First-principles data

| Compound | Functional | Remark | Result |
|---|---|---|---|
| ($\bar{2}$01) twin boundary of monoclinic HfO$_{2}$ | r²SCAN | - | nearest-neighbour Hf–Hf distance 3.16 Å; minimum interatomic distance between Hf and O 2.01 Å; nearest-neighbour O–O distance 2.45 Å |
| Σ9 (111)/(-1-15)[1-10] asymmetric tilt grain boundary in rock-salt HfN | r²SCAN | a lower structure may exist | d$_{min}$(Hf-Hf) 2.97 Å; min. Hf-N interatomic distance, d$_{min}$ 2.10 Å; d$_{min}$(N-N) 2.76 Å |